Computed values

Crystal  Symmetry  System  Functional  Remark  Substitution energy [eV]
Hf5TiC6  P4/mmm, no. 123  substitutional Zr impurity at the Hf site (ZrHf) (site 3 of 3), 1 in 20  DFT-LDA  doubtful: it includes the strain energy of another functional's geometry  0.3